DD-PBE0 on HSE06 geometries predicts that Pd on Ga's site in wurtzite GaN (P63mc) (charge +1, spin 1, about C3v symmetry, nucleus: Pd with 4 N at 1.97 to 2.06 Å, part of the defect and with the most spin) (remark: transition-metal guests' couplings missed their lab check; the orbital term is left out, and may be large) has a Pd-105 anisotropic hf coupling b (A_parallel = a_iso + 2b) of 20.2 MHz.